Q: What does BEEF-vdW give for Ni_{Co} in Co8PdS8 (space group #139) (sublattice concentration 1/16)?
A: The average DOS within approximately ±0.4 eV of the Fermi level is 0.542 states/eV per atom.

Q: What does GGA-PBEsol give for Y3GeC (space group Cmcm)?
A: The compression modulus is 81 GPa.

Q: What does HSE06 give for ZrAuIn(11-20) (space group #186) (4.6 Å thick layer) (remark: doubtful: it includes the strain energy of another functional's geometry)?
A: The specific surface energy is 1.32 J/m².

Q: What does TM give for the (0001) surface of Sc3Zr (space group P63/mmc) (5.1 Å film)?
A: The average DOS within approximately ±0.2 eV of the Fermi level is 1.964 states/eV per atom.

Q: What does HISS give for a neutral S-on-Se antisite in K2Li2SSe (space group P4mm) (24-atom cell)?
A: The calculated widest band gap in the vicinity of the Fermi level is 4.273 eV and the calculated energy separation between the highest filled and lowest empty states is 4.273 eV.

Task: estimate the MACE-MPA-0 (machine-learned potential) result for Mg4Pt2GaSi (space group P-6m2) (remark: without LO-TO splitting).
Answer: highest-frequency Γ mode without LO–TO splitting 321 cm⁻¹

Task: estimate the PBEsol+D3(BJ) result for MgCu2Zn4(0001) (space group #166) (12.4 Å thick layer) (remark: doubtful: it includes the strain energy of another functional's geometry).
Answer: specific surface energy 1.95 J/m²

Q: What does SOGGA give for Mg2Zr2Ti (space group #139)?
A: The average DOS within approximately ±0.4 eV of the Fermi level is 0.774 states/eV per atom.

Task: estimate the optB86b-vdW result for Bi_{Ta} in TaMoS4 (space group #160) (sublattice concentration 1/4).
Answer: average DOS within approximately ±0.4 eV of the Fermi level 0.223 states/eV per atom

Task: estimate the LDA result for TaMo2(110) (space group #123) (4.5 Å thick layer).
Answer: workfunction 4.73 eV

Q: What does r²SCAN give for MnNiZn3Cd3 (space group #38)?
A: The magnetic moment per atom is 0.45 μB/atom.

Task: estimate the sX-LDA result for RbScGeBr6 (space group #149).
Answer: calculated VBM–CBM gap 3.70 eV